Calculated properties

Ba6 Gd2 O18 W3 (R-3)
functional: r²SCAN
shear modulus of elasticity: 50 GPa
Young's modulus of elasticity: 130 GPa

Al1 Dy1 Ga1 (P6_3/mmc)
functional: r²SCAN
shear modulus of elasticity: 54 GPa
Young's modulus of elasticity: 130 GPa

SrNiH3 (Pm-3m)
functional: r²SCAN
shear modulus of elasticity: 51 GPa
Young's modulus of elasticity: 129 GPa

Al1 Mg1 Sb1 Te1 (Pmn2_1)
functional: r2SCAN+rVV10
shear modulus of elasticity: 20 GPa
Young's modulus of elasticity: 53 GPa

half-Heusler ScPtBi
functional: r²SCAN
shear modulus of elasticity: 48 GPa
Young's modulus of elasticity: 126 GPa

Ta3AlC2 (R3m)
functional: r²SCAN
shear modulus of elasticity: 169 GPa
Young's modulus of elasticity: 410 GPa

Al4 C7 Si4 (R-3m)
functional: r²SCAN
shear modulus of elasticity: 157 GPa
Young's modulus of elasticity: 371 GPa

Al3 Gd2 Mn1 (P6_3/mmc)
functional: r²SCAN
shear modulus of elasticity: 63 GPa
Young's modulus of elasticity: 147 GPa